Computed values

Crystal & Symmetry & Case & Functional & Remark & Result \\
\hline
CuTi$_{2}$Ge & No. 123 & with the lattice vectors of Ti$_{2}$CuSn & hybrid DFT (HSE06) & - & DOS within ~0.2 eV of E$_{F}$ 0.764 states/eV per atom; average v$_{F}$ 3.329 10⁵ m/s \\
Nb$_{2}$WC$_{3}$ & No. 38 & with the lattice vectors of WMo$_{2}$C$_{3}$ & WC & - & DOS within ~0.2 eV of E$_{F}$ 0.578 states/eV per atom \\
MnLa$_{2}$O$_{4}$ & No. 139 & - & DFT (r2SCAN) & not the ground state & DOS within ~0.2 eV of E$_{F}$ 0.333 states/eV per atom; spin polarisation near the Fermi level -81.02 %; maximum local spin moment 3.892 Bohr magnetons \\
MnP-type tungsten monophosphide & No. 62 & (001) in-plane biaxial strain of +3% & vdW-DF3-opt2 & - & DOS within ~0.2 eV of E$_{F}$ 0.473 states/eV per atom; energy difference ΔE with respect to the unstrained lattice 22.37 meV per atom; ⟨σ$_{∥}$⟩ (tension positive) 8.035 GPa \\
CuRuNbMo & No. 10 & with the lattice vectors of TaNbRuCu & BEEF-vdW & - & DOS within ~0.2 eV of E$_{F}$ 0.883 states/eV per atom; average v$_{F}$ 3.825 10⁵ m/s \\
CuPtPSe$_{2}$ & No. 36 & with the lattice vectors of PtCuPS$_{2}$ & DFT (r2SCAN) & - & DOS within ~0.2 eV of E$_{F}$ 0.064 states/eV per atom \\
Nb3MoAl2C2 & P3m1 & - & hybrid DFT (HSE06) & - & DOS within ~0.2 eV of E$_{F}$ 0.308 states/eV per atom \\
Nb$_{4}$C$_{3}$N & No. 123 & - & vdW-DF-cx & - & DOS within ~0.2 eV of E$_{F}$ 0.402 states/eV per atom \\
LaNiZnGe2 & I-4m2 & - & DFT (PBEsol) & - & DOS within ~0.2 eV of E$_{F}$ 0.289 states/eV per atom; polycrystalline shear modulus in the Voigt-Reuss-Hill approximation 48.57 GPa; VRH Young's modulus 126.4 GPa; second-order elastic constant C$_{11}$ 186.0 GPa; second-order elastic constant C$_{12}$ 56.55 GPa; second-order elastic constant C$_{13}$ 74.98 GPa \\
MgPtPdSi & Pmmm & on the lattice of MgPtPdGe & DFT (PBEsol) & - & DOS within ~0.2 eV of E$_{F}$ 0.455 states/eV per atom; average v$_{F}$ 6.308 10⁵ m/s; Drude plasma energy ħω_p averaged over directions 6.575 eV; orientationally averaged ρλ figure of merit 9.520 10⁻¹⁶ Ω m² \\
SiGe$_{4}$C & No. 119 & at p = 3 GPa & DFT (r2SCAN) & - & DOS within ~0.2 eV of E$_{F}$ 0.034 states/eV per atom \\
Hf2RuAu & Fm-3m & - & DFT (PBEsol) & - & DOS within ~0.2 eV of E$_{F}$ 0.776 states/eV per atom; average v$_{F}$ 4.897 10⁵ m/s; polycrystalline shear modulus in the Voigt-Reuss-Hill approximation 24.83 GPa; VRH Young's modulus 71.26 GPa; second-order elastic constant C$_{11}$ 190.7 GPa; second-order elastic constant C$_{12}$ 178.7 GPa \\
PbGe & No. 51 & - & r²SCAN+SOC & - & DOS within ~0.2 eV of E$_{F}$ 0.269 states/eV per atom; average v$_{F}$ 5.764 10⁵ m/s \\
211 MAX phase vanadium aluminium carbide & - & uniaxially strained by +4.5% along [1$\bar{1}$00] & SCAN+rVV10 & - & DOS within ~0.2 eV of E$_{F}$ 0.566 states/eV per atom; energy difference ΔE with respect to the unstrained lattice 22.14 meV per atom; σ (uniaxial, tension positive) 12.37 GPa \\
AlGa$_{4}$N$_{3}$Sb$_{2}$ & No. 160 & - & DFT (PBEsol) & doubtful & DOS within ~0.2 eV of E$_{F}$ 0.203 states/eV per atom \\
Pt$_{5}$ZrSb & No. 123 & - & hybrid DFT (HSE06) & - & DOS within ~0.2 eV of E$_{F}$ 0.372 states/eV per atom \\